{"formula": "Ca4Ag3Ge", "sg": "R-3m, #166", "case": "neutral Ag monovacancy (next to 6 Ag and 8 Ca), 32-atom supercell", "xc": "HSE06", "density of states within about 0.4 eV of the Fermi level [states/eV per atom]": 0.357}
{"formula": "Mg7In", "sg": "Fm-3m, #225", "xc": "BEEF-vdW", "remark": "doubtful", "density of states within about 0.4 eV of the Fermi level [states/eV per atom]": 0.423}
{"formula": "NiAu2Sb6", "sg": "P-31m", "case": "neutral Au vacancy, 27-atom cell", "xc": "r²SCAN+SOC", "density of states within about 0.4 eV of the Fermi level [states/eV per atom]": 0.428}
{"formula": "ScTiCu4In2", "sg": "P4/mmm", "case": "neutral In vacancy (site 1 of 2), 32-atom cell", "xc": "r2SCAN", "density of states within about 0.4 eV of the Fermi level [states/eV per atom]": 0.409}
{"formula": "CrPt2Ni", "sg": "I-4m2, #119", "case": "substitutional Au on the Ni site, sublattice concentration 1/8", "xc": "r2SCAN", "density of states within about 0.4 eV of the Fermi level [states/eV per atom]": 0.993, "spin polarisation near the Fermi level [%]": -14.52, "net spin moment of the cell [μB]": 4.197, "largest spin moment on one atom [μB]": 3.112}
{"formula": "YNi4As2", "sg": "P42/mnm, #136", "case": "neutral As monovacancy, 28-atom supercell", "xc": "HSE06", "density of states within about 0.4 eV of the Fermi level [states/eV per atom]": 0.497}
{"formula": "ScPt2Zn", "sg": "P4/mmm, #123", "xc": "PBEsol", "density of states within about 0.4 eV of the Fermi level [states/eV per atom]": 0.271}
{"formula": "AlSnS2", "sg": "R-3m, #166", "xc": "r2SCAN", "density of states within about 0.4 eV of the Fermi level [states/eV per atom]": 0.178}
{"formula": "FeCo2AlC", "sg": "P2/m, #10", "case": "substitutional Mn on the Fe site, sublattice concentration 1/6", "xc": "r²SCAN+rVV10", "density of states within about 0.4 eV of the Fermi level [states/eV per atom]": 0.592, "spin polarisation near the Fermi level [%]": -29.92, "net spin moment of the cell [μB]": 23.76, "largest spin moment on one atom [μB]": 2.311}
{"formula": "1T-HfTe2", "sg": "P-3m1", "case": "Sc substituting for Hf, 1 in 9", "xc": "HSE06+D3(BJ)", "remark": "doubtful", "density of states within about 0.4 eV of the Fermi level [states/eV per atom]": 0.138}
{"formula": "CaMgPd2Ga2", "sg": "P-3m1, #164", "xc": "r²SCAN+SOC", "remark": "doubtful", "density of states within about 0.4 eV of the Fermi level [states/eV per atom]": 0.416}
{"formula": "Au2Ga2Sn", "sg": "P63/mmc, #194", "case": "substitutional Si on the Ga site, sublattice concentration 1/12", "xc": "r²SCAN+SOC", "density of states within about 0.4 eV of the Fermi level [states/eV per atom]": 0.301}
{"formula": "IrCo", "sg": "I41/amd, #141", "xc": "BEEF-vdW", "density of states within about 0.4 eV of the Fermi level [states/eV per atom]": 1.270, "spin polarisation near the Fermi level [%]": -15.78, "largest spin moment on one atom [μB]": 0.979}
{"formula": "Mo9Pt2Ag", "sg": "P2/m, #10", "xc": "HISS", "density of states within about 0.4 eV of the Fermi level [states/eV per atom]": 0.553}
{"formula": "Cu3Al", "sg": "Pmmn, #59", "xc": "HISS", "density of states within about 0.4 eV of the Fermi level [states/eV per atom]": 0.226}
{"formula": "WMoSi4C6", "sg": "P3m1, #156", "xc": "HISS", "density of states within about 0.4 eV of the Fermi level [states/eV per atom]": 0.208}
{"formula": "AgSbTe2", "sg": "P-3m1, #164", "case": "neutral Te-on-Ag antisite (site 1 of 2), 36-atom supercell", "xc": "BEEF-vdW", "density of states within about 0.4 eV of the Fermi level [states/eV per atom]": 0.491}
{"formula": "CoNi6Ge4", "sg": "P3m1, #156", "case": "neutral Ge self-interstitial, 33-atom supercell", "xc": "vdW-DF3-opt2", "remark": "doubtful: the average over energy may be far from the value at the Fermi level itself, and can even change the other way", "density of states within about 0.4 eV of the Fermi level [states/eV per atom]": 0.547}
{"formula": "La8P4S3", "sg": "C2/m", "case": "neutral La vacancy (next to 3 P and 3 S), 30-atom cell", "xc": "HSE06", "density of states within about 0.4 eV of the Fermi level [states/eV per atom]": 0.379}
{"formula": "Sc2IrAl", "sg": "Fm-3m, #225", "case": "substitutional Ta on the Sc site, sublattice concentration 1/16", "xc": "HSE06", "density of states within about 0.4 eV of the Fermi level [states/eV per atom]": 0.267}
{"formula": "HfZn8", "sg": "I4/mmm", "xc": "r²SCAN+SOC", "density of states within about 0.4 eV of the Fermi level [states/eV per atom]": 0.335}
{"formula": "RuFe2Ga", "sg": "F-43m, #216", "xc": "AM05", "density of states within about 0.4 eV of the Fermi level [states/eV per atom]": 1.033, "spin polarisation near the Fermi level [%]": -10.45, "largest spin moment on one atom [μB]": 2.641}
{"formula": "Sn2Mo2S7Te", "sg": "Cm, #8", "xc": "PBEsol", "density of states within about 0.4 eV of the Fermi level [states/eV per atom]": 0.404}
{"formula": "FePt2Ni5", "sg": "Cmmm, #65", "xc": "r2SCAN", "density of states within about 0.4 eV of the Fermi level [states/eV per atom]": 0.907, "spin polarisation near the Fermi level [%]": -64.80, "largest spin moment on one atom [μB]": 3.228}